MgPb2HgTe4 (Pm) by TASK => calculated Eg^dir 1.318 eV